First-principles data

Task: estimate the r2SCAN meta-GGA result for the Ga$_{In}$–N$_{O}$ complex in cubic indium sesquioxide (charge +3, C1 symmetry, atom: the defect's N, with 1 O and 1 Ga as neighbours).
Answer: on-site IFC along the stiffest principal axis (rest of the lattice fixed) 56.0 eV/Å², on-site IFC (intermediate axis, other atoms fixed) 7.19 eV/Å² and lowest eigenvalue of the single-atom Hessian (all other atoms frozen) 2.30 eV/Å²

Task: estimate the r2SCAN meta-GGA result for the B$_{Ga}$–Li$_{i}$ complex in wurtzite gallium(III) nitride (charge +1, Cs symmetry, atom: the defect's B, with 4 N and 1 Li as neighbours).
Answer: on-site IFC along the stiffest principal axis (rest of the lattice fixed) 23.0 eV/Å², on-site IFC (intermediate axis, other atoms fixed) 13.4 eV/Å² and lowest eigenvalue of the single-atom Hessian (all other atoms frozen) 10.3 eV/Å²

Q: What does r2SCAN meta-GGA give for B on C's site next to S on C's site in 4H-SiC (P63mc) (4H polytype, charge 0, C1 but nearly Cs symmetry, atom: the defect's B, with 4 Si as neighbours)?
A: The on-site IFC along the stiffest principal axis (rest of the lattice fixed) is 30.0 eV/Å², the on-site IFC (intermediate axis, other atoms fixed) is 27.3 eV/Å² and the lowest eigenvalue of the single-atom Hessian (all other atoms frozen) is 24.5 eV/Å².

Q: What does r2SCAN meta-GGA give for the C$_{N}$–S$_{N}$ complex in wurtzite aluminium nitride (#186) (charge +1, Cs symmetry, atom: the defect's C, with 4 Al as neighbours)?
A: The on-site IFC along the stiffest principal axis (rest of the lattice fixed) is 23.7 eV/Å², the on-site IFC (intermediate axis, other atoms fixed) is 22.7 eV/Å² and the lowest eigenvalue of the single-atom Hessian (all other atoms frozen) is 13.9 eV/Å².

Task: estimate the r2SCAN meta-GGA result for the C$_{P}$–P$_{In}$ complex in zinc-blende indium(III) phosphide (#216) (charge +1, C3v symmetry, atom: the defect's C, with 1 P and 3 In as neighbours) (remark: further local modes may be missing).
Answer: on-site IFC along the stiffest principal axis (rest of the lattice fixed) 16.0 eV/Å², on-site IFC (intermediate axis, other atoms fixed) 8.16 eV/Å² and lowest eigenvalue of the single-atom Hessian (all other atoms frozen) 8.14 eV/Å²